Calculated properties

With rev-vdW-DF2, we obtain for the reaction cyclo[C(CHC)CHCHCHCH]* → CHCHCHC(CH)CHC* on Ru(0001) precovered with 3.9 O per nm² (1.02 nm² cell) (remark: this method missed its lab check on clean surfaces' barriers) a coverage-induced shift of the transition-state energy from its clean-surface value, both relative to the gas phase of 0.85 eV.
Calculations on OH_ads → H_ads + O_ads on O-precovered Mo(110), with 8.0 × 10^14 O atoms/cm² already on the surface (slab cell with a surface area of 1.12 nm²) with RPBE//rev-vdW-DF2 (remark: not checked against measurements) yield a ΔE_rxn (species adsorbed separately) of -0.56 eV.
With HISS, we obtain for As on O's site in beta-Ga2O3 (space group C2/m) (on the O site with 3 Ga neighbours at a mean 1.91 Å, net spin 1 μB at charge +2 and 0 μB at charge +1, in a metastable form at charge +1) (remark: one charge is never the lowest (negative U); the host also self-traps holes; such values missed their lab check) a vertical emission energy for radiative hole capture at charge state +1 of 1.58 eV and a vertical optical transition energy for hole ionization at q = +2 of 4.01 eV.
Calculations on bis(ethylcyclopentadienyl)ruthenium adsorbed on a full inhibitor layer of butanoic acid (bound by nPrCOOH + OH* → C4H7O2* + H2O; 3.4 per nm²), less one molecule per cell, on OH-terminated amorphous SiO2 (4.1 OH nm⁻²) (in-plane cell area 1.45 nm²) with transition-state theory on rev-vdW-DF2//r2SCAN+rVV10 (remark: not checked against measurements; one patch of a glass that a learned potential made; the slab has a lower form; with estimated vibrations) yield an Arrhenius activation energy Ea,des for desorption of the intact molecule, T = 250 °C of 0.60 eV, a lg(k_des/s⁻¹), molecular desorption, T = 150 °C of 11.1 and a lg(k_des/s⁻¹), molecular desorption, T = 250 °C of 12.5.
Calculations on Au on Ga's site in InGaZnO4 (space group P2/m) (with its cations ordered, net spin 0 μB at charge 0 and 1 μB at charge -1) with HSE06 yield a configuration-coordinate difference ΔQ between the q = 0 and q = -1 equilibrium geometries of 5.30 amu^½ Å and a largest atomic displacement between the 0 and -1 charge states of 0.30 Å.
Calculations on a Ti atom (bonded to 5 N at 1.97 to 2.14 Å; 2.3 Å from the defect's centre; in the electrode's outer plane) at an O vacancy (2.1 Å into the amorphous HfO2 from the electrode's outer plane) in a stack of TiN(001)/a-HfO2/TiN(001) (+5.2 O/nm²) with r2SCAN ΔSCF (remark: atoms' shifts narrowly missed their lab check; one small model of the interface; the stack has a lower, rebuilt form; includes a wider rearrangement of the stack; atoms move off their sites) yield a Ti 2p3/2 BE (vs. EF, calibrated to one measured line) of 455.44 eV and a Ti 2p CLS vs. the average BE in the defect-free electrode interior of 0.38 eV.
With r²SCAN, we obtain for orthorhombic nickel monosilicide (space group Pnma) (structure type MnP, b < a < c, shear plane (100), shear direction [010], all other σij = 0) an ε⊥ (normal to the slip plane) at shear strain γ = 1.4% of 0.0 %, an ε⊥ (normal to the slip plane) at shear strain γ = 3.5% of 0.2 %, an ε⊥ (normal to the slip plane) at shear strain γ = 7% of 0.8 %, an ε⊥ (normal to the slip plane) at shear strain γ = 10.5% of 2.0 %, an ε⊥ (normal to the slip plane) at shear strain γ = 10.9% of 2.2 % and an ε⊥ (normal to the slip plane) at shear strain γ = 11.4% of 4.8 %.
Calculations on an isolated system of one neutral phosphorus atom and one neutral indium atom (lowest-energy electronic solution found, vs. two non-interacting atoms) with scalar-relativistic LDA (remark: not checked against measurements) yield an E_int at R = 0.6 Å of 787.8 eV, an E_int at R = 0.7 Å of 481.3 eV, an E_int at R = 0.8 Å of 288.7 eV, an E_int at R = 0.9 Å of 174.8 eV, an E_int at R = 1 Å of 108.6 eV and an E_int at R = 1.1 Å of 69.14 eV.
With ωB97M-V//ωB97X-D3(BJ), we obtain for gaseous NBr (name: nitrogen monobromide) an anion ΔE_relax (neutral geometry → loosely bound fragments) of -0.47 eV.
With rev-vdW-DF2, we obtain for hydrogen adatom on a clean nickel (111) surface (1.20/nm² coverage) (remark: the same calculation in r2SCAN+rVV10 missed its lab check) an adsorbate binding energy Eb (more negative = stronger binding) of -2.97 eV and a ΔE_ads relative to ½ H2(g) of -0.54 eV.
Calculations on [Cd(HPO4)(H2O)5](aq) (distorted octahedral, singlet, ligand bound by 1 phosphoryl O, protonated at phosphoryl O; ligand, in any protonation state: phosphate) with B3LYP-D4/C-PCM with no outer waters yield a d(O–H) of the most positively charged hydrogen of 0.972 Å, a ZPVE of 393.7 kJ/mol and a CN_Cd of 6.
With HSE06, we obtain for interstitial N in HfZrO4 (space group Pc) (polar orthorhombic phase, Hf and Zr in alternate (001) planes, charge -2, spin 1/2, about C1 symmetry, nucleus: Hf with 7 O at 2.06 to 2.35 Å and 1 N at 2.46 Å, 2.46 Å from the atom with the most spin) (remark: this charge is never the stable one; the isotropic part lacks core polarization) a principal component of A(¹⁷⁷Hf) with the smallest absolute value of 25.0 MHz, an intermediate-magnitude principal value of the ¹⁷⁷Hf hyperfine tensor of 25.9 MHz and a ¹⁷⁷Hf HFC principal value Aii (greatest in magnitude) of 40.1 MHz.
With RPBE, we obtain for Pd4 cluster on Cu(111) (adsorbed without reacting with the surface) (remark: the same calculation in r2SCAN+rVV10 missed its lab check; a larger cell may hold a lower, longer shape) an energy of the heaped or upright form less the flat-lying form of 1.10 eV.
With r²SCAN, we obtain for the (0001) ESF in hexagonal zinc monoxide (space group P6_3mc) (image separation of 50 Å) (remark: not checked against measurements) a theoretical narrowing of the energy gap Eg of 0.090 eV, a valence band maximum relative to that of the perfect crystal of 0.051 eV and a CBM shift relative to the perfect crystal of -0.038 eV.
Calculations on the second transition state in the aqueous cleavage of the Si-O bond of Si(OH)3-OGa(OH)2(H2O) (a cluster model of a silicate of Ga) by HF2⁻ (3 further explicit waters, etchant at 1 mol/L, associative path; at this point: 2 H transfers) with B3LYP-D4/C-PCM yield a Si–O_LG distance (LG: leaving group) of 1.734 Å and a magnitude of the imaginary vibrational frequency of 705 cm^-1.
With r2SCAN+rVV10, we obtain for individual Cu atom on a substrate-free, vacancy-free h-BN single layer (landing site, 72 atoms in the sheet supercell) a highest occupied molecular orbital (HOMO) energy with respect to the vacuum on the atom's side of the sheet of -4.22 eV and a LUMO energy relative to the vacuum level on the atom's side of -2.65 eV.
With r2SCAN+rVV10, we obtain for the Rh_6 cluster on α-Al2O3(0001) hydroxylated with 15.3 bridging OH per nm² (minimum-energy piled-up or vertical arrangement) a minimum Rh-Rh interatomic distance in the cluster of 2.49 Å, a shortest interatomic distance to H in the surface of 2.22 Å, a Bader net charge on the supported cluster (positive = electron-deficient) of 0.03 e, a net Hirshfeld spin moment of the cluster of 9.8 μB and an E_adh, frozen free-cluster reference (positive = bound) of 2.52 eV.
Calculations on Mg-Ti co-doped wurtzite GaN with 8.33% Mg and 8.33% Ti on the cation sites ((0001) growth plane, 0% biaxial strain, disorder represented by a single quasi-random Ga40Mg4Ti4N48 supercell) with r²SCAN (remark: not checked against measurements) yield a c-axis longitudinal speed of sound under open-circuit conditions of 7.86 km/s.
With PBEsol, we obtain for the (2 2 -1) facet of cubic nickel monoaluminide (space group Pm-3m) (off-axis (110), non-reconstructed, step termination of lowest PBEsol energy at midpoint μ, min. coordination 7 at Al, aluminum surplus of 0.5 atoms/period after accounting for bulk and terraces) (remark: not checked against measurements) a work function Φ of 4.50 eV.
Calculations on the gas-phase ion-pair formation e⁻ + Mo(CO)(NO) → Mo(CO)⁺ + NO⁻ + e⁻ with B2GP-PLYP-D3(BJ)//ωB97X-D3(BJ) (remark: not checked against measurements; a ground state's spin is unsure; spin-contaminated) yield a thermochemical reaction threshold ΔE(0 K) of 9.00 eV.
With HSE06, we obtain for V_O near the a-SiO2/a-InGaZnO4 interface (0.3 Å into the amorphous SiO2 from interface 1, at a site bonded to 1 In + 1 Si + 1 Zn, Fermi level at the VBM of amorphous InGaZnO4, against O2 molecules) (remark: one site in one model; not checked against measurements) an E^f (q = +1) of 2.50 eV and an E^f (q = 0) of 4.90 eV.
With ωB97M-V/SMD//B3LYP-D4 with no outer waters, we obtain for [Ga(C2H8N2)(H2O)4]3+ in water (octahedral, singlet, ligand bound by 2 amine N; ligand, in any protonation state: ethylenediamine) a Wiberg bond index (WBI) for Ga–N(amine) of 0.46, a minimum gallium–water Wiberg bond index of 0.38 and a largest Ga–water Wiberg bond order of 0.39.
With HSE06, we obtain for a single B atom adsorbed on a suspended 2H-WSe2 monolayer (remark: the same atoms are lower as another defect; not checked against measurements) a binding energy of the free neutral atom to the sheet (positive if bound) of 1.96 eV.
Calculations on an In atom (bonded to 5 O; 3.90 Å from the defect) at an O vacancy (charge +2; the missing O was bonded to 2 In and 1 Zn; nearest metals Zn at 2.2 Å, In at 2.3 Å, In at 2.7 Å, Zn at 3.2 Å and In at 3.3 Å) in a-In–Ga–Zn–O with cation ratio In:Ga:Zn = 5:1:3 with LAK on r2SCAN geometries (remark: such values missed their lab check, which had only other elements; a learned potential made the glass) yield a ¹¹⁵In quadrupole coupling C_Q (eQV_zz/h) of -165 MHz.
With r²SCAN, we obtain for polar orthorhombic (Pca21) Hf0.5Zr0.5O2 with Sm on 12.5% of the cation sites and compensating vacancies on 3.12% of the O sites (stress-free, one quasi-random Hf14Zr14Sm4O62 cell) (remark: not checked against measurements; the polar phase is strongly distorted; 4f levels left out) a theoretical energy band gap (counting any defect levels) of 4.23 eV.
With PBE0-D3(BJ)/SMD//B3LYP-D4, we obtain for the scission of the Si-N bond of Si(NH2)2F-NHSiH3 (a Si3N4 model cluster) by HF2⁻ in aqueous solution (1 further explicit water, etchant at 1 mol/L, associative path) (remark: this method missed its lab check; the change with temperature is unreliable; probably overstates the barrier, as another protonated group would leave first; with so few waters the separated reactants lie too high, so the etchant seems too reactive; ωB97M-V's Si-N barriers are far below those from measured etch rates) a base-10 logarithm of the per-bond Eyring rate in s⁻¹ at 80 °C and an etchant concentration of 1 mol L⁻¹ of 4.6.
Calculations on an In atom (neighbours O at 2.08, 2.13, 2.14 and 2.15 Å; nearest metal Ga at 3.08 Å; 1.92 Å from the defect) at an O vacancy (charge +1; the missing O was bonded to 4 In; nearest metals In at 1.9 Å, In at 2.1 Å, In at 2.3 Å, In at 2.8 Å and Zn at 3.8 Å) in a-In–Ga–Zn–O with cation ratio In:Ga:Zn = 3:1:1 with HSE06 on r2SCAN geometries (remark: a learned potential made the glass; the structure isn't a minimum in HSE06; this form is never the stable one in HSE06) yield a l = 0 component of the spin population in the atom's PAW augmentation sphere of 0.035 electrons, a p-orbital spin population in the atom's PAW sphere of 0.029 electrons and a d-projected spin population within the atomic PAW sphere of 0.013 electrons.
With RPBE at r2SCAN's lattice, we obtain for Al on Si's site next to interstitial H in Si2N2O (space group Cmc21) (charge 0, C1 symmetry, local vibrational mode: the highest of 2, mainly a stretch of N-H) a harmonic wavenumber of 3265 cm^-1.
With rev-vdW-DF2, we obtain for PO* dissociation to O* and P* on the Al-terminated RuAl(100) surface (remark: not checked against measurements) a ΔE_rxn (species adsorbed separately) of -0.82 eV.
With DLPNO-CCSD(T)/CBS//B3LYP-D4 plus ωB97M-V/SMD solvation, we obtain for Si-N bond scission by aqueous H3PO4 in SiF3-N(SiH3)2 (a model cluster for Si3N4) (explicit solvation by 3 further H2O, 1 mol dm⁻³ etchant, by an associative mechanism) (remark: this method missed its lab check; the change with temperature is unreliable; ωB97M-V's Si-N barriers are far below those from measured etch rates) a base-10 logarithm of the per-bond Eyring rate in s⁻¹ at 80 °C and an etchant concentration of 1 mol L⁻¹ of 2.1 and a base-10 logarithm of the per-bond Eyring rate in s⁻¹ at 160 °C and an etchant concentration of 1 mol L⁻¹ of 2.0.
Calculations on wurtzite GaN with 8.33% Sc on the cation sublattice ((0001) growth plane, +2% biaxial strain, disorder represented by a single quasi-random Ga44Sc4N48 supercell) with PBEsol (remark: not checked against measurements) yield a c-axis longitudinal speed of sound under open-circuit conditions of 7.39 km/s.
With B3LYP-D4/C-PCM, we obtain for the third transition state in the aqueous cleavage of the Hf-O bond of Hf(OH)3-OHf(OH)3 (a cluster model of HfO2) by acetic acid (3 further explicit waters, etchant at 1 mol/L, a path on which the metal first binds the new group; at this point: Hf-O breaks) a Hf–O_LG distance (LG: leaving group) of 2.784 Å and a magnitude of the imaginary vibrational frequency of 77 cm^-1.